Computed values

At the PBE+D3 level, the point defect V_Mg^{0} (next to 3 Se and 1 Te) in Mg2Zn4Se3Te3 (space group No. 156) (periodic cell with 36 atoms) (remark: doubtful: the moment doesn't fit the electron count, so bands are partly filled on this k-mesh) shows a M_tot per cell of 0.730 Bohr magnetons and a largest single-site spin moment (m_max) of 0.141 Bohr magnetons.
According to PBE+D3(BJ), the point defect Al_V in TiVS4 (space group No. 164) (1-in-4 doping, with -2.4% equibiaxial strain parallel to (0001)) (remark: doubtful) has a M_tot per cell of 0.529 Bohr magnetons.
At the DFT-r2SCAN level, a neutral Cu interstitial in antifluorite K2O (space group Fm-3m) (48-atom cell) shows a M_tot per cell of 1 Bohr magnetons and a largest single-site spin moment (m_max) of 0.136 Bohr magnetons.
According to HSE03, Cd substituting for Ga in a sheet of InGa2Al3Te6 (1 in 6) has a M_tot per cell of 1 Bohr magnetons and a largest single-site spin moment (m_max) of 0.087 Bohr magnetons.
At the DFT-PBE level, a neutral O vacancy (site 3 of 3) in NaCo5O3F5 (space group Cm) (28-atom cell) (remark: not the ground state) shows a M_tot per cell of 28 Bohr magnetons and a largest single-site spin moment (m_max) of 2.471 Bohr magnetons.
According to PBE+D3(BJ), Cd substituting for Al in InAlO3 (space group R32) (25% Cd) has a M_tot per cell of 1 Bohr magnetons and a largest single-site spin moment (m_max) of 0.117 Bohr magnetons.
According to DFT-PBEsol, the point defect V_Al^{0} (site 1 of 2) in ScGaAl2O6 (space group No. 8) (periodic cell with 30 atoms) has a M_tot per cell of 3 Bohr magnetons and a largest single-site spin moment (m_max) of 0.615 Bohr magnetons.
According to DFT-r2SCAN, the point defect Cd_Ga in a sheet of InGaS2 (1 out of 9) has a M_tot per cell of 1 Bohr magnetons and a largest single-site spin moment (m_max) of 0.079 Bohr magnetons.
According to DFT-PBE, the point defect V_Ge^{0} in β-germanium nitride (space group No. 176) (periodic cell with 28 atoms) has a M_tot per cell of 4 Bohr magnetons.
According to MS2, the point defect Zr_Sc in ScAlO3 (scandium aluminate) (space group No. 161) (25% Zr-doped) has a M_tot per cell of 1 Bohr magnetons and a largest single-site spin moment (m_max) of 0.516 Bohr magnetons.
At the HSEsol level, the point defect Mg_Al (site 3 of 5) in GaAl5P4Sb2 (space group No. 8) (20% Mg-doped) (remark: doubtful) shows a M_tot per cell of 0.000 Bohr magnetons and a largest single-site spin moment (m_max) of 0.000 Bohr magnetons.
At the DFT (LDA) level, the point defect Cd_Al (site 2 of 2) in ScInAl4N6 (space group No. 8) (8.33% Cd-doped) shows a M_tot per cell of 0.999 Bohr magnetons and a largest single-site spin moment (m_max) of 0.336 Bohr magnetons.
According to DFT-PBE, the point defect Sn_Bi (site 2 of 4) in a sheet of Bi4SSe5 (1 out of 8) (remark: doubtful: the moment doesn't fit the electron count, so bands are partly filled on this k-mesh) has a M_tot per cell of 0.778 Bohr magnetons and a largest single-site spin moment (m_max) of 0.165 Bohr magnetons.
At the TPSS level, the point defect Ge_N in a sheet of BN (boron nitride) (1 out of 16) shows a M_tot per cell of 1 Bohr magnetons and a largest single-site spin moment (m_max) of 0.362 Bohr magnetons.
According to RPBE, the point defect Cd_Al in ScAlN2 (space group No. 12) (biaxial ε∥ = +1% in (11-20) ({110} in cubic indices), 11.1% Cd) (remark: doubtful) has a M_tot per cell of 0.370 Bohr magnetons and a largest single-site spin moment (m_max) of 0.085 Bohr magnetons.
According to DFT-r2SCAN, the point defect F_O (site 8 of 8) in VS2O8 (space group No. 146) (1 out of 24) has a M_tot per cell of 4 Bohr magnetons and a largest single-site spin moment (m_max) of 1.445 Bohr magnetons.
According to DFT (LDA), the point defect C_N in wurtzite aluminum nitride (1 out of 18) has a M_tot per cell of 0.999 Bohr magnetons and a largest single-site spin moment (m_max) of 0.269 Bohr magnetons.
According to DFT-PBEsol, the point defect F_O (site 1 of 4) in GeSiO4 (space group No. 4) (1 out of 16) has a M_tot per cell of 1 Bohr magnetons and a largest single-site spin moment (m_max) of 0.219 Bohr magnetons.
At the DFT-PBE level, the point defect La_Hf (site 2 of 2) in Hf2GeSiO8 (space group No. 5) (1 out of 4) (remark: doubtful: it relaxed to a cell whose proportions differ from the given one's by over 8%) shows a M_tot per cell of 0.999 Bohr magnetons and a largest single-site spin moment (m_max) of 0.169 Bohr magnetons.
According to DFT-PBEsol, Sb substituting for Cd in CdGeO3 ilmenite (space group R-3) (25% Sb) (remark: doubtful: the moment doesn't fit the electron count, so bands are partly filled on this k-mesh) has a M_tot per cell of 0.504 Bohr magnetons and a largest single-site spin moment (m_max) of 0.022 Bohr magnetons.
According to r2SCAN+rVV10, Cl substituting for Se (next to 3 Li) in LiNa2CuSe2 (space group P-6m2) (12.5% Cl) (remark: doubtful) has a M_tot per cell of 0.185 Bohr magnetons and a largest single-site spin moment (m_max) of 0.009 Bohr magnetons.
At the DFT-PBEsol level, Ge substituting for P in AlPS4 (space group I-4) (20% Ge) (remark: doubtful: the moment doesn't fit the electron count, so bands are partly filled on this k-mesh) shows a M_tot per cell of 0.675 Bohr magnetons and a largest single-site spin moment (m_max) of 0.048 Bohr magnetons.
At the vdW-DF-cx level, a neutral As vacancy in In2AlP2As (space group Imm2) (30-atom cell) (remark: doubtful) shows a M_tot per cell of 0.333 Bohr magnetons and a largest single-site spin moment (m_max) of 0.070 Bohr magnetons.
At the DFT-PBEsol level, the point defect C_N (next to 3 Si) in Ge3Si3N8 (space group No. 146) (1 out of 16) shows a M_tot per cell of 1 Bohr magnetons and a largest single-site spin moment (m_max) of 0.215 Bohr magnetons.
According to DFT-PBEsol, Sb substituting for Ge in Na2GeO3 (space group Cmc21) (1 in 6) has a M_tot per cell of 1 Bohr magnetons and a largest single-site spin moment (m_max) of 0.173 Bohr magnetons.
At the DFT (LDA) level, the point defect As_S in 1T-hafnium disulfide (space group No. 164) (1-in-18 doping, with -1% equibiaxial strain parallel to (0001)) (remark: doubtful) shows a M_tot per cell of 0.333 Bohr magnetons and a largest single-site spin moment (m_max) of 0.077 Bohr magnetons.
According to DFT-PBEsol, Cu substituting for Co (site 2 of 4) in Ti2NbCo8Al (space group Pmm2) (1 in 16) (remark: doubtful) has a M_tot per cell of 0.163 Bohr magnetons.
At the DFT-PBEsol level, the point defect P_O in Al2O3 (aluminum oxide) (space group No. 148) (1 out of 24) shows a M_tot per cell of 1 Bohr magnetons and a largest single-site spin moment (m_max) of 0.274 Bohr magnetons.
At the LAK level, the point defect Cl_Se in Mg4SeTe3 (space group No. 115) (1 out of 4) (remark: doubtful) shows a M_tot per cell of 0.161 Bohr magnetons and a largest single-site spin moment (m_max) of 0.005 Bohr magnetons.
According to PBE+D3, a neutral In-on-Te antisite (next to 3 In) in In3GaTe2Se2 (space group P3m1) (32-atom cell) (remark: doubtful) has a M_tot per cell of 0.001 Bohr magnetons and a largest single-site spin moment (m_max) of 0.000 Bohr magnetons.
At the PBE+D3(BJ) level, the point defect Ga_Sb^{0} (next to 3 Al and 1 Ga) in GaAlSb2 (space group No. 160) (periodic cell with 28 atoms) shows a M_tot per cell of 0.000 Bohr magnetons and a largest single-site spin moment (m_max) of 0.000 Bohr magnetons.
At the DFT-r2SCAN level, the point defect Sb_S in marcasite iron(II) disulfide (space group No. 58) (1 out of 16) shows a M_tot per cell of 1 Bohr magnetons and a largest single-site spin moment (m_max) of 0.353 Bohr magnetons.